## TlYGeCl₆ in P312
r²SCAN+rVV10 results
formation energy from the elements: -1.8 eV/atom

## FrSr2AtO6 in R3
DFT-r2SCAN results
formation energy from the elements: -1.7 eV/atom